gas-phase formation of Al(CH3)2Br and HCl from Al(CH3)2Cl and HBr by protonolysis
functional: ωB97M-V//ωB97X-D3(BJ)
ΔH_rxn at 298 K: 1.4 kJ/mol
reaction free energy ΔG at 100 °C and 1 bar: 1.9 kJ/mol
reaction free energy ΔG at 200 °C and 1 bar: 2.1 kJ/mol
reaction free energy ΔG at 300 °C and 1 bar: 2.3 kJ/mol
reaction free energy ΔG at 400 °C and 1 bar: 2.4 kJ/mol

gas-phase protolysis InCp + HI → InI + CpH
functional: PBE0-D3(BJ)//ωB97X-D3(BJ)
ΔH_rxn at 298 K: -48.6 kJ/mol

gas-phase reaction Ru(C2H5)Cp(CO)2 + Si(OH)(OSiH3)3 → Ru(OSi(OSiH3)3)Cp(CO)2 + C2H6, second reactant: a molecular model of a lone silanol; surface modeled: silica
functional: r2SCAN-D4//ωB97X-D3(BJ)
remark: not checked against measurements
ΔH_rxn at 298 K: -20.0 kJ/mol

gas-phase reaction HfCp2Cl2 + Si(NH2)4 → Hf(NH2)CpCl2 + Si(NH2)3(cyclo[CHCHCHCHCH]), second reactant: a molecular model of an amino group; surface modeled: silicon nitride
functional: PBE0-D3(BJ)//ωB97X-D3(BJ)
remark: not checked against measurements
ΔH_rxn at 298 K: 113.5 kJ/mol

gas-phase oxidative addition of N2H4 to Pt(CH3)2(CO)2 to form Pt(CH3)2(NH2)2(CO)2
functional: PBE0-D3(BJ)//ωB97X-D3(BJ)
remark: the same calculation in ωB97M-V missed its lab check on transition metals' reaction enthalpies
ΔH_rxn at 298 K: 61.3 kJ/mol

gas-phase addition Mo((CH3)3CN)2Cl2 + HI → Mo((CH3)3CNH)((CH3)3CN)Cl2I
functional: PW6B95-D3(BJ)//ωB97X-D3(BJ)
remark: not checked against measurements
ΔH_rxn at 298 K: -83.8 kJ/mol

gas-phase formation of HfH2I2 and HI from HfHI3 and H2 by protonolysis
functional: ωB97M-V//ωB97X-D3(BJ)
remark: this method missed its lab check on transition metals' reaction enthalpies
ΔH_rxn at 298 K: 179.0 kJ/mol
reaction free energy ΔG at 100 °C and 1 bar: 164.4 kJ/mol
reaction free energy ΔG at 200 °C and 1 bar: 160.0 kJ/mol
reaction free energy ΔG at 300 °C and 1 bar: 155.6 kJ/mol
reaction free energy ΔG at 400 °C and 1 bar: 151.2 kJ/mol

gas-phase oxidative addition of SiHCl3 to RhCl(CO)2 to form RhH(SiCl3)Cl(CO)2
functional: ωB97M-V//ωB97X-D3(BJ)
remark: this method missed its lab check on transition metals' reaction enthalpies
ΔH_rxn at 298 K: -97.8 kJ/mol
reaction free energy ΔG at 100 °C and 1 bar: -31.6 kJ/mol
reaction free energy ΔG at 200 °C and 1 bar: -13.0 kJ/mol
reaction free energy ΔG at 300 °C and 1 bar: 5.6 kJ/mol
reaction free energy ΔG at 400 °C and 1 bar: 24.1 kJ/mol

gas-phase formation of WO(OH)4 and HCl from WO(OH)3Cl and H2O by protonolysis
functional: ωB97M-V//ωB97X-D3(BJ)
remark: this method missed its lab check on transition metals' reaction enthalpies
ΔH_rxn at 298 K: 22.3 kJ/mol
reaction free energy ΔG at 100 °C and 1 bar: 23.2 kJ/mol
reaction free energy ΔG at 200 °C and 1 bar: 23.2 kJ/mol
reaction free energy ΔG at 300 °C and 1 bar: 23.2 kJ/mol
reaction free energy ΔG at 400 °C and 1 bar: 23.0 kJ/mol

the gas-phase ligand exchange ScH2Br + BH3 → ScH3 + BH2Br
functional: PW6B95-D3(BJ)//ωB97X-D3(BJ)
remark: not checked against measurements
ΔH_rxn at 298 K: 142.8 kJ/mol

Rh(CO)4 + NH3 abstraction channel of the gas-phase RhH(CO)4 + NH2 reaction
functional: CCSD(T)//ωB97X-D3(BJ)
remark: the same calculation in ωB97M-V missed its lab check on transition metals' reaction enthalpies
ΔH_rxn at 298 K: -153.9 kJ/mol

gas-phase formation of Ti(NH2)3F and HF from Ti(NH2)2F2 and NH3 by protonolysis
functional: CCSD(T)//ωB97X-D3(BJ)
remark: the same calculation in ωB97M-V missed its lab check on transition metals' reaction enthalpies
ΔH_rxn at 298 K: 94.4 kJ/mol

vapor-phase ligand metathesis of RhF6 with BCl3 giving RhClF5 and BCl2F
functional: PBE0-D3(BJ)//ωB97X-D3(BJ)
remark: not checked against measurements
ΔH_rxn at 298 K: -94.9 kJ/mol

vapor-phase ligand metathesis of PtH(CH3)(CO)2 with AlH3 giving PtH2(CO)2 and AlH2(CH3)
functional: ωB97M-V//ωB97X-D3(BJ)
remark: not checked against measurements
ΔH_rxn at 298 K: -55.2 kJ/mol
reaction free energy ΔG at 100 °C and 1 bar: -63.0 kJ/mol
reaction free energy ΔG at 200 °C and 1 bar: -65.2 kJ/mol
reaction free energy ΔG at 300 °C and 1 bar: -67.5 kJ/mol
reaction free energy ΔG at 400 °C and 1 bar: -69.9 kJ/mol

vapor-phase ligand metathesis of AlF3 with SnCl4 giving AlClF2 and SnCl3F
functional: PBE0-D3(BJ)//ωB97X-D3(BJ)
remark: not checked against measurements
ΔH_rxn at 298 K: 54.4 kJ/mol

the gas-phase protolysis Al(C2H5)3 + CH3CH2OH → Al(CH3CH2O)(C2H5)2 + C2H6
functional: PW6B95-D3(BJ)//ωB97X-D3(BJ)
ΔH_rxn at 298 K: -155.9 kJ/mol

gas-phase protolysis Ni(EtCp)2 + HCOOH → Ni(EtCp)(HCOO) + EtCpH, EtCpH: 1-ethylcyclopentadiene
functional: PBE0-D3(BJ)//ωB97X-D3(BJ)
remark: the same calculation in ωB97M-V missed its lab check on transition metals' reaction enthalpies
ΔH_rxn at 298 K: 31.6 kJ/mol

gas-phase oxidative addition of SiH2Cl2 to NiCl2 to form Ni(SiH2Cl)Cl3
functional: ωB97M-V//ωB97X-D3(BJ)
remark: this method missed its lab check on transition metals' reaction enthalpies; a species has a lower, rearranged form; an atom bridges the metal and another atom in the product; a species is a high-lying quintet, not what would really form
ΔH_rxn at 298 K: 344.7 kJ/mol
reaction free energy ΔG at 100 °C and 1 bar: 390.4 kJ/mol
reaction free energy ΔG at 200 °C and 1 bar: 403.4 kJ/mol
reaction free energy ΔG at 300 °C and 1 bar: 416.3 kJ/mol
reaction free energy ΔG at 400 °C and 1 bar: 429.2 kJ/mol

gas-phase protolysis Ir(CH2CHCHCH2)Cp + CH3OH → Ir(CH2CHCHCH2)(CH3O) + CpH
functional: PW6B95-D3(BJ)//ωB97X-D3(BJ)
remark: the same calculation in ωB97M-V missed its lab check on transition metals' reaction enthalpies
ΔH_rxn at 298 K: 176.6 kJ/mol

gas-phase abstraction Ru(CH3)Cp(CO)2 + O → Ru(CH2)Cp(CO)2 + OH
functional: PW6B95-D3(BJ)//ωB97X-D3(BJ)
remark: the same calculation in ωB97M-V missed its lab check on transition metals' reaction enthalpies
ΔH_rxn at 298 K: -12.8 kJ/mol

gas-phase reaction Hf(MeCp)2(CH3)2 + SiH(NH2)3 → HfH(MeCp)(CH3)2 + Si(NH2)3(cyclo[C(CH3)CHCHCHCH]), second reactant: a molecular model of a hydride on nitride; surface modeled: silicon nitride
functional: r2SCAN-D4//ωB97X-D3(BJ)
remark: not checked against measurements
ΔH_rxn at 298 K: 185.5 kJ/mol

the gas-phase ligand exchange ScBr3 + SiH2Cl2 → ScHBr2 + SiHBrCl2
functional: PW6B95-D3(BJ)//ωB97X-D3(BJ)
remark: not checked against measurements
ΔH_rxn at 298 K: 136.5 kJ/mol

gas-phase protolysis Rh(EtCp)(chd) + HCl → Rh(chd)Cl + EtCpH, EtCpH: 1-ethylcyclopentadiene, chd: 1,3-cyclohexadiene
functional: r2SCAN-D4//ωB97X-D3(BJ)
remark: the same calculation in ωB97M-V missed its lab check on transition metals' reaction enthalpies
ΔH_rxn at 298 K: 81.5 kJ/mol

vapor-phase ligand metathesis of SiCl2(CH3)2 with Al(CH3)3 giving SiCl(CH3)3 and Al(CH3)2Cl
functional: r2SCAN-D4//ωB97X-D3(BJ)
remark: not checked against measurements
ΔH_rxn at 298 K: -75.1 kJ/mol